First-principles data

* InGaNAs (space group P3m1, no. 156): PBE (remark: doubtful) mean Fermi velocity 3.487 10⁵ m/s
* SnPbTe2 (space group P4/mmm, no. 123): HSE06 (remark: doubtful: it includes the strain energy of another functional's geometry) energy of mixing from SnTe and PbTe in the Fm-3m structure 6.904 meV/atom
* GeSb2S4 (space group R3m, no. 160): rev-vdW-DF2 lattice constant a 3.865 Å, lattice constant c 37.66 Å
* Cd5Zn5S2Te8 (space group P1): PBE0@PBE theoretical widest gap near the Fermi level 1.759 eV, theoretical gap between filled and empty levels 1.759 eV